Simulation summary

[r2SCAN + one-dimensional multiphonon theory with HSE06 coupling] monoclinic HfO2 (P21/c, No. 14), tin-vacancy pair (Sn_Hf–V_O), on the O site with 3 Hf neighbours at a mean 2.08 Å, net spin 1 μB at charge +1 and 0 μB at charge 0 (remark: one charge is never the lowest (negative U); other routes probably dominate; such values missed their lab check badly, and real capture can be far faster): electron capture cross section by direct multiphonon emission at room temperature for the defect in charge state +1 = 8.9e-18 cm²
[rev-vdW-DF2] the reaction Ru(C2H5)(Cp)* → Ru(C2H5)* + (Cp)* on Ru(10-15) (remark: this method missed its lab check): activation energy from the adsorbed reactant = 0.20 eV
[r2SCAN ΔSCF] diamond cubic Si, carbon-platinum pair (C_Si–Pt_Si), charge 0, atom: Si with 3 Si at 2.36 to 2.39 Å and 1 Pt at 2.38 Å, 2.4 Å from the defect (remark: such values missed their lab check; one k-point can split like atoms by about 0.3 eV; the frozen core may make Si's shifts 10 to 20% too large): ΔBE(Si 2p) vs. defect-free bulk = 0.32 eV, initial-state term of ΔEB(Si 2p) (defective minus perfect crystal) = 0.47 eV, core-hole screening component of the silicon 2p XPS chemical shift vs. the defect-free crystal = -0.15 eV
[PBE0-D3(BJ)//ωB97X-D3(BJ)] gas-phase dissociative ionization e⁻ + GaCl3(NCMe) → GaCl2(NCMe) + Cl⁺ + 2 e⁻, NCMe: acetonitrile (remark: not checked against measurements): reaction threshold energy from thermochemistry at 0 K = 17.34 eV
[r2SCAN on r2SCAN+rVV10 geometries] clean W(110) surface, reacted H2 (split into 2 × H (on W)), coverage 0.88 per nm² (remark: other products may be lower): work function after adsorption = 4.86 eV
[r2SCAN+rVV10//rev-vdW-DF2] elementary step HfCl2* → HfCl* + Cl* on the Si-terminated (210) surface of HfSi (cell with b < c < a) (remark: the same calculation in rev-vdW-DF2 missed its lab check): activation energy from the adsorbed reactant = 1.50 eV
[r2SCAN on r2SCAN+rVV10 geometries] pristine (0001) facet of β-phase Si3N4, surface Si atom (bonded to 3 N, and to Cl of the adsorbate; 0.3 Å below the adsorbate-free surface's top heavy atom) beside intact adsorbed AlMe2Cl, coverage 0.67 per nm² (remark: the surface is metastable, as it has a lower form; at best metastable, as a reacted form is lower): Bader effective charge of silicon in the ground state = 3.02 e, atoms-in-molecules (AIM) charge on Si with the core vacancy present and its charge counted = 2.81 e
[r2SCAN+rVV10] clean, distorted cubic TaN(100) surface, C atom (bonded to 3 H and C; one of 2 alike) of intact adsorbed iPrOH, coverage 0.65 per nm² (remark: the thin slab distorts; the surface is metastable, as it has a lower form): carbon–hydrogen bond length = 1.09 angstrom, bonded C–C distance = 1.51 angstrom, vertical position with respect to the top non-H surface atom prior to adsorption = 3.1 angstrom